First-principles data

[r²SCAN+rVV10] CrMn₂Se₆ (C2/m) (remark: doubtful: it includes the strain energy of another functional's geometry): energy of formation = -0.68 eV/atom
[DFT-r2SCAN] Mn₂GdSi₂ (I4/mmm), -0.8% biaxial strain in the (001) plane: volume = 15.9 Å³/atom